Crystal, Case, Method, Remark, Harmonic free energy of adsorption at 10 Pa (200 °C) [eV], Harmonic free energy of adsorption at 10 Pa (300 °C) [eV], Harmonic free energy of adsorption at 10 Pa (400 °C) [eV]
Ni(dmap)2 adsorbed on Ni/Si-terminated NiSi(010) (axes b < a < c), dmap: 1-dimethylamino-2-propoxide, rev-vdW-DF2, "this method missed its lab check on binding energies; some starts fell apart, so it may be short-lived", -2.31, -2.03, -1.76
cyclo[CH2CH2CH2CH2CH2CH2CHCH] adsorbed on Al/Cu-terminated θ-CuAl2(101), -, optB88-vdW//rev-vdW-DF2, the same calculation in rev-vdW-DF2 missed its lab check on binding energies, 0.51, 0.77, 1.02
AlH2Cl on Al/Ru-terminated RuAl(110), -, RPBE//rev-vdW-DF2, the same calculation in rev-vdW-DF2 missed its lab check on binding energies, -2.07, -1.82, -1.58
CH3CH2CHCH2 adsorbed on the Ir(100) surface, -, optB88-vdW//rev-vdW-DF2, the same calculation in rev-vdW-DF2 missed its lab check on binding energies, -0.44, -0.16, 0.11
ZnF2 adsorbed on the Pt(111) surface, -, optB88-vdW//rev-vdW-DF2, the same calculation in rev-vdW-DF2 missed its lab check on binding energies, -0.05, 0.16, 0.37
C2H2 adsorbed on Al-terminated Ni2Al3(10-11), -, r2SCAN+rVV10//rev-vdW-DF2, the same calculation in rev-vdW-DF2 missed its lab check on binding energies, -1.85, -1.59, -1.33
"NH3 adsorbate on NiAl(100), Al-terminated", -, rev-vdW-DF2, this method missed its lab check on binding energies, -0.18, 0.04, 0.25
Al(iPr-amd)Cl2 adsorbed on Al/Cu-terminated η2-CuAl(001) (axes b < c < a), "iPr-amd: N,N'-diisopropylacetamidinate", rev-vdW-DF2, this method missed its lab check on binding energies, -0.16, 0.16, 0.47
CH3CCH adsorbed on the Rh(100) surface, -, optB88-vdW//rev-vdW-DF2, the same calculation in rev-vdW-DF2 missed its lab check on binding energies, -1.89, -1.62, -1.36